HSE06+SOC predicts that In0.375Al0.375Ga0.25P0.6875Sb0.3125/InP on InP(001) has a CBO (InP relative to In0.375Al0.375Ga0.25P0.6875Sb0.3125) of -0.548 eV, a VBO (In0.375Al0.375Ga0.25P0.6875Sb0.3125 relative to InP) of 0.468 eV, a computed band gap of In0.375Al0.375Ga0.25P0.6875Sb0.3125 of 1.46 eV and a computed band gap of InP of 1.38 eV. HSE06+SOC gives In0.5Al0.5As/InP on InP(001) a CBO (InP relative to In0.5Al0.5As) of -0.222 eV, a VBO (In0.5Al0.5As relative to InP) of 0.177 eV, a computed band gap of In0.5Al0.5As of 1.43 eV and a computed band gap of InP of 1.38 eV. a dielectric-dependent hybrid+SOC predicts that YxBi1−xLuO3 (x = 0.5)/PbZrxTi1−xO3 (x = 0.75) grown on CaZrO3(001) (remark: this method failed a lab check: barrier for electrons) has a CBO (PbZr0.75Ti0.25O3 relative to Y0.5Bi0.5LuO3) of -1.74 eV. a dielectric-dependent hybrid+SOC gives β-In0.25Ga1.75O3/β-Al0.75In0.5Ga0.75O3 on β-In0.25Ga1.75O3(001) a CBO (β-Al0.75In0.5Ga0.75O3 relative to β-In0.25Ga1.75O3) of 0.263 eV, a computed band gap of β-In0.25Ga1.75O3 of 4.74 eV and a computed band gap of β-Al0.75In0.5Ga0.75O3 of 4.94 eV. a dielectric-dependent hybrid+SOC predicts that LaAlxSc1−xO3 (x = 0.5)/KxNa1−xTaO3 (x = 0.5) grown on BaSn0.25Ti0.75O3(001) (remark: this method failed a lab check: barrier for electrons) has a CBO (K0.5Na0.5TaO3 relative to LaAl0.5Sc0.5O3) of -2.42 eV. HSE06+SOC predicts that In0.5625Al0.0625Ga0.375P/InxGa1−xP (x = 0.375) grown on In0.125Ga0.875P(001) has a CBO (In0.375Ga0.625P relative to In0.5625Al0.0625Ga0.375P) of 0.0671 eV, a VBO (In0.5625Al0.0625Ga0.375P relative to In0.375Ga0.625P) of 0.0207 eV, a computed band gap of In0.5625Al0.0625Ga0.375P of 1.96 eV and a computed band gap of In0.375Ga0.625P of 2.05 eV. HSE06+SOC predicts that InP/InxGa1−xAs (x = 0.625) grown on InP(110) has a CBO (In0.625Ga0.375As relative to InP) of -0.345 eV, a VBO (InP relative to In0.625Ga0.375As) of -0.486 eV, a computed band gap of InP of 1.38 eV and a computed band gap of In0.625Ga0.375As of 0.553 eV. HSE06+SOC gives Si1−xGex (x = 0.59375)/Si1−xGex (x = 0.25) grown on Si0.75Ge0.25(001) a CBO (Si0.75Ge0.25 relative to Si0.40625Ge0.59375) of -0.167 eV, a VBO (Si0.40625Ge0.59375 relative to Si0.75Ge0.25) of 0.353 eV, a computed band gap of Si0.40625Ge0.59375 of 0.834 eV and a computed band gap of Si0.75Ge0.25 of 1.02 eV. HSE06+SOC predicts that In0.0625Al0.875Ga0.0625Sb/InAs grown on InAs0.9375Sb0.0625(110) has a CBO (InAs relative to In0.0625Al0.875Ga0.0625Sb) of -1.40 eV, a VBO (In0.0625Al0.875Ga0.0625Sb relative to InAs) of 0.312 eV, a computed band gap of In0.0625Al0.875Ga0.0625Sb of 1.33 eV and a computed band gap of InAs of 0.245 eV. HSE06+SOC predicts that AlAs0.125P0.875/In0.3125Al0.6875As0.8125P0.1875 on GaAs(001) has a CBO (In0.3125Al0.6875As0.8125P0.1875 relative to AlAs0.125P0.875) of 0.445 eV, a VBO (AlAs0.125P0.875 relative to In0.3125Al0.6875As0.8125P0.1875) of -0.493 eV, a computed band gap of AlAs0.125P0.875 of 1.86 eV and a computed band gap of In0.3125Al0.6875As0.8125P0.1875 of 1.82 eV. HSE06+SOC gives Zn0.1875Cd0.8125Se/Zn0.3125Cd0.25Mg0.4375S0.625Se0.375 on InP(001) a CBO (Zn0.3125Cd0.25Mg0.4375S0.625Se0.375 relative to Zn0.1875Cd0.8125Se) of 0.724 eV, a VBO (Zn0.1875Cd0.8125Se relative to Zn0.3125Cd0.25Mg0.4375S0.625Se0.375) of 0.622 eV, a computed band gap of Zn0.1875Cd0.8125Se of 1.46 eV and a computed band gap of Zn0.3125Cd0.25Mg0.4375S0.625Se0.375 of 2.80 eV. HSE06+SOC predicts that HgxZn1−xSe (x = 0.5)/ZnS1−xTex (x = 0.75) grown on ZnS0.25Te0.75(001) has a CBO (ZnS0.25Te0.75 relative to Hg0.5Zn0.5Se) of 1.36 eV, a VBO (Hg0.5Zn0.5Se relative to ZnS0.25Te0.75) of -0.389 eV, a computed band gap of Hg0.5Zn0.5Se of 0.846 eV and a computed band gap of ZnS0.25Te0.75 of 1.82 eV.